Simulation summary

Within GGA-PBEsol, thallium(III) phosphate (space group No. 82) is found to have a lowest optical phonon at the zone centre (negative if imaginary) of 93.16 cm⁻¹.
GaAgGeO4 (space group No. 82) was studied in r²SCAN, where its lowest optical phonon at the zone centre (negative if imaginary) equals 67.89 cm⁻¹.
Within SevenNet-l3i5 (machine-learned potential), TiGeO4 (space group I-4m2) (-1.2% biaxial strain in the (110) plane) is found to have a lowest optical phonon at the zone centre (negative if imaginary) of 161.8 cm⁻¹.
AgSrO2 (space group No. 123) (uniaxial strain ∥ [001]: -0.8%) was studied in SevenNet-l3i5 (machine-learned potential), where its lowest optical phonon at the zone centre (negative if imaginary) equals 85.85 cm⁻¹.
Within r²SCAN, GaInRbCsO4 (space group No. 82) (P = 3 GPa) is found to have a lowest optical phonon at the zone centre (negative if imaginary) of 75.53 cm⁻¹, a mean electronic relative permittivity of 3.362, a long-wavelength refractive index (mean over directions) of 1.834 and a birefringence (extraordinary less ordinary index) of -0.042.
Within PET-MAD-S 1.6 (machine-learned potential), NbV5 (space group P-3m1) is found to have a lowest optical phonon at the zone centre (negative if imaginary) of 148.2 cm⁻¹.
SnSi3 (space group No. 156) was studied in GFN1-xTB (tight binding), where its lowest optical phonon at the zone centre (negative if imaginary) equals 30.20 cm⁻¹.
Mo8Ta (space group No. 139) (strained +0.75% in shear between [001] and [100]) was studied in GGA-PBEsol, where its lowest optical phonon at the zone centre (negative if imaginary) equals 127.3 cm⁻¹.
Within GGA-PBEsol, ZrNbAs (space group I4/mmm) is found to have a lowest optical phonon at the zone centre (negative if imaginary) of 112.9 cm⁻¹.
Sc2Pd2PBiO2 (space group No. 99) was studied in GGA-PBEsol, where its lowest optical phonon at the zone centre (negative if imaginary) equals 35.88 cm⁻¹.
Cu2LuLaO2Te2 (space group No. 99) was studied in MACE-MPA-0+D3(BJ) (machine-learned potential), where its lowest optical phonon at the zone centre (negative if imaginary) equals 41.64 cm⁻¹.
Within r²SCAN, Pt2NiIr2 (space group No. 166) is found to have a lowest optical phonon at the zone centre (negative if imaginary) of 60.49 cm⁻¹.
Within MACE-MPA-0 (machine-learned potential), IrPtAl2 (space group Fm-3m) is found to have a lowest optical phonon at the zone centre (negative if imaginary) of 97.45 cm⁻¹.
Within GGA-PBEsol, CuHg3 (space group No. 139) is found to have a lowest optical phonon at the zone centre (negative if imaginary) of 30.48 cm⁻¹.
Within Stillinger-Weber (force field), HgCd2S2Te (space group No. 44) (+3% (010) biaxial strain) is found to have a lowest optical phonon at the zone centre (negative if imaginary) of 67.59 cm⁻¹.
Li4HF3 (space group No. 221) was studied in AM05, where its lowest optical phonon at the zone centre (negative if imaginary) equals 236.1 cm⁻¹, its mean electronic relative permittivity equals 2.345, its long-wavelength refractive index (mean over directions) equals 1.531 and its birefringence (extraordinary less ordinary index) equals 0.000.
PdNiCa (space group No. 74) was studied in PET-OMat-S (machine-learned potential), where its lowest optical phonon at the zone centre (negative if imaginary) equals 91.89 cm⁻¹.
RbCs2AsF6 (space group No. 225) (uniaxial strain ∥ [110]: -0.8%) was studied in r²SCAN, where its lowest optical phonon at the zone centre (negative if imaginary) equals -75.98 cm⁻¹.
In4PBiSb2 (space group Amm2) was studied in GGA-PBEsol, where its lowest optical phonon at the zone centre (negative if imaginary) equals 16.42 cm⁻¹.
Within GGA-PBEsol, GaSc6YN8 (space group No. 65) is found to have a lowest optical phonon at the zone centre (negative if imaginary) of 75.38 cm⁻¹.
BaCdW2O8 (space group I-4m2) was studied in r²SCAN, where its lowest optical phonon at the zone centre (negative if imaginary) equals -115.7 cm⁻¹.
Al5Sb3As2 (space group No. 8) was studied in r²SCAN, where its lowest optical phonon at the zone centre (negative if imaginary) equals 64.28 cm⁻¹.
InB3P2Sb2 (space group No. 156) was studied in HSE, where its lowest optical phonon at the zone centre (negative if imaginary) equals 56.31 cm⁻¹.
Within GGA-PBEsol, Ta2Na2SeS3 (space group No. 156) is found to have a lowest optical phonon at the zone centre (negative if imaginary) of 39.26 cm⁻¹, a mean electronic relative permittivity of 11.10 and a long-wavelength refractive index (mean over directions) of 3.331.